formula  case  method  remark  result
Si(110) terminated with one H per outermost Si atom  etch step I(g) → I (on its neighbour Si), with the surface's Si-Si parted (the first reaction of I• near the Si-Si chain bond of (*Si)(*SiH)2SiI), 1.25 nm² cell  transition-state theory on RPBE//r2SCAN+rVV10  r2SCAN+rVV10 missed its lab check on barriers; a barrierless path may exist; another bond may react more easily; semilocal DFT tends to lower or remove radicals' barriers; without the halogen atom's spin-orbit coupling  log10 r (r in s⁻¹ per free site) from the gas phase at 1 Torr, 25 °C 2.1; log10 r (r in s⁻¹ per free site) from the gas phase at 1 Torr, 250 °C 3.1; log10 r (r in s⁻¹ per free site) from the gas phase at 1 Torr, 600 °C 3.7
α-cristobalite SiO2(101) with 4.9 single silanols per nm²  reaction O-AlMe(OiPr)* + H2O → O-Al(OH)(OiPr)* + CH4 (co-reactant's ligand exchange; following O-H* + AlMe2(OiPr) → O-AlMe(OiPr)* + CH4; the grafted Al is bonded to one O and one OH of the surface), 1.63 nm² cell  transition-state theory on HSE06-D3(BJ)//r2SCAN+rVV10  r2SCAN+rVV10 missed its lab check on barriers; a lower path may exist  log10 r (r in s⁻¹ per free site), from the gas phase at 1 Torr and 100 °C -3.4; log10 r (r in s⁻¹ per free site), from the gas phase at 1 Torr and 200 °C -2.3; log10 r (r in s⁻¹ per free site), from the gas phase at 1 Torr and 300 °C -1.5; log10 r (r in s⁻¹ per free site), from the gas phase at 1 Torr and 400 °C -1.0; log10 of the rate constant in s⁻¹ from the adsorbed state at 100 °C -3.3; log10 of the rate constant in s⁻¹ from the adsorbed state at 200 °C 0.2